Simulation summary

compound	symmetry	theory	bulk modulus K [GPa]
LaVN3	P1	DFT (r2SCAN)	109
Ta4Nb3Fe	No. 123	DFT (r2SCAN)	188
C5H4CuO4	No. 92	r2SCAN+rVV10	19
Sc4RhPt2Ag	No. 166	DFT (r2SCAN)	133
CaV3O5	No. 11	r2SCAN+U	173
Sr2RuCu3Ge4	No. 115	DFT (r2SCAN)	85
CaW2B6	No. 71	DFT (r2SCAN)	237
ZnGaAlF6	No. 149	DFT (r2SCAN)	45